{"compound": "Te at the Σ5 (210)[001] symmetric tilt grain boundary in fcc Cu", "system": "substituting for Cu 1.1 Å from the boundary plane, one solute atom per 0.86 nm²", "method": "DFT (r2SCAN)", "remark": "this method missed its lab check", "E_seg relative to a substitutional site in bulk Cu (negative if bound) [eV]": -0.87}
{"compound": "In solute at the Cu(111)∥bcc-Ta(110) CSL interface", "system": "substituting for Cu 3.2 Å from the interface plane, one solute atom per 0.78 nm², matched at 14:10 surface cells, rotated by 10.2°, Ta strained by 3.1% and -2.7%", "method": "DFT (r2SCAN)", "remark": "not checked against measurements; an idealized interface, with no sites tried inside the Ta", "E_seg relative to a substitutional site in bulk Cu (negative if bound) [eV]": -0.29}
{"compound": "Co at the Cu(111)/Ru(0001) coincidence interface", "system": "one solute atom per 0.72 nm², matched at 13:12 surface cells, rotated by 16.1°, Ru strained by -2.7% and -2.7%", "method": "DFT (r2SCAN)", "remark": "not checked against measurements; an idealized interface, with no sites tried inside the Ru", "minimum segregation energy over all sites, relative to a substitutional site in bulk Cu (negative if bound) [eV]": -0.15}
{"compound": "In at the coincidence interface of Cu(111) with Ta-terminated rock-salt TaN(111)", "system": "one solute atom per 0.72 nm², matched at 13:9 surface cells, rotated by 13.9°, TaN strained by -2.3% and -2.3%", "method": "DFT (r2SCAN)", "remark": "not checked against measurements; an idealized interface, with no sites tried inside the TaN; the partner has distorted", "minimum segregation energy over all sites, relative to a substitutional site in bulk Cu (negative if bound) [eV]": -0.28}
{"compound": "Zr at the Cu(111)/β-Si3N4(0001) coincidence interface", "system": "one solute atom per 0.50 nm², matched at 9:1 surface cells, rotated by 0°, Si3N4 strained by -0.3% and -0.3%", "method": "DFT (r2SCAN)", "remark": "not checked against measurements; an idealized interface, with no sites tried inside the Si3N4", "minimum segregation energy over all sites, relative to a substitutional site in bulk Cu (negative if bound) [eV]": -1.40}
{"compound": "Ag at the Cu(111)/Ti(0001) coincidence interface", "system": "one solute atom per 0.66 nm², matched at 4:3 surface cells, rotated by 30°, Ti strained by -0.6% and -0.6%", "method": "DFT-PBEsol", "remark": "not checked against measurements; an idealized interface, with no sites tried inside the Ti", "minimum segregation energy over all sites, relative to a substitutional site in bulk Cu (negative if bound) [eV]": -0.11}
{"compound": "Cu(111)/double-layer graphene coincidence interface containing Mn", "system": "one solute atom per 0.66 nm², matched at 12:13 surface cells, rotated by 16.1°, graphene strained by -1.5% and -1.5%", "method": "RPBE+D4", "remark": "not checked against measurements; an idealized interface, with no sites tried inside the graphene", "minimum segregation energy over all sites, relative to a substitutional site in bulk Cu (negative if bound) [eV]": -0.13}